Computed values

Si (elemental silicon), Al-Ni pair (Al_Si–Ni_i), charge 0, spin 1/2, about Cs symmetry, nucleus: Si with 1 Ni at 2.32 Å and 4 Si at 2.35 to 2.45 Å, 2.32 Å from the atom with the most spin / DD-PBE0 on HSE06 geometries / Voronoi spin population of the atom 0.060 electrons